Calculated properties

crystal  symmetry  system  theory  result  experimental value
Sr₂Pd₄As₃  I-4m2  Co_Pd center (3-fold site), 1 out of 20  r²SCAN  length of lattice vector a 4.313 Å; c-axis length 19.98 Å; average nearest-neighbor distance at the 3-coordinate dopant site 2.242 Å; volumetric strain based on volume per atom -0.889 %  -
TiCu₃  Pmmn  -  r²SCAN  length of lattice vector a 4.276 Å; b-axis length 5.391 Å; c-axis length 4.390 Å; theoretical density 7.829 g/cm³; avg. NN distance r_NN 2.520 Å; Ti–neighbour distance averaged over the 12 closest atoms 2.623 Å  -
MgPb₇Se₈  P-1  -  r²SCAN  length of lattice vector a 4.304 Å; b-axis length 7.507 Å; c-axis length 14.28 Å  -
Ta10Ga6C  P-31m  Si substituting for Ga, 1 in 12  r²SCAN  length of lattice vector a 7.676 Å; c-axis length 5.243 Å; average nearest-neighbor distance at the 12-coordinate dopant site 2.825 Å; volumetric strain based on volume per atom -0.412 %  -
RhCo₃Ni₂Al₆  Fmmm  -  r²SCAN  length of lattice vector a 5.736 Å; b-axis length 5.748 Å; c-axis length 17.36 Å  -
Li₂CeN₂  P-3m1  C_N center, 1 out of 12  PBEsol  length of lattice vector a 3.567 Å; c-axis length 5.418 Å; average nearest-neighbor distance at the 7-coordinate dopant site 2.334 Å; volumetric strain based on volume per atom 0.924 %  -
CuInW2O8  P2  -  r²SCAN  length of lattice vector a 4.810 Å; b-axis length 5.811 Å; c-axis length 4.986 Å  -
La₂Pd₅PtSi  Cm  -  r²SCAN  length of lattice vector a 10.04 Å; b-axis length 5.818 Å; c-axis length 6.649 Å; theoretical density 10.18 g/cm³; avg. NN distance r_NN 2.547 Å; conventional unit cell angle β 119.8 deg  -
chalcopyrite CuBSe₂  -  Fe_B center, 1 out of 10  r²SCAN  length of lattice vector a 5.303 Å; c-axis length 9.857 Å; average nearest-neighbor distance at the 4-coordinate dopant site 2.357 Å; volumetric strain based on volume per atom 2.524 %  -
Hf5TiN6  P2/m  O substituting for N (site 4 of 4), 1 in 12  r²SCAN  length of lattice vector a 5.503 Å; b-axis length 3.178 Å; c-axis length 7.760 Å; average nearest-neighbor distance at the 6-coordinate dopant site 2.334 Å; volumetric strain based on volume per atom 0.160 %  -
cubic barium titanate  -  -  PBEsol  length of lattice vector a 3.972 Å; theoretical density 6.179 g/cm³; avg. NN distance r_NN 2.151 Å; Ba–neighbour distance averaged over the 12 closest atoms 2.809 Å  a = 3.98 Å (E2_1 (perovskite type), listed as cubic, diffraction), density = 6.017 g/cm³ (cubic, above 393 K)
Mg₂Hg₃Zn₂Te₇  P1  In_Zn center (site 1 of 2), 1 out of 4  r²SCAN  length of lattice vector a 4.586 Å; b-axis length 10.20 Å; c-axis length 11.18 Å; average nearest-neighbor distance at the 4-coordinate dopant site 2.897 Å; volumetric strain based on volume per atom 2.755 %  -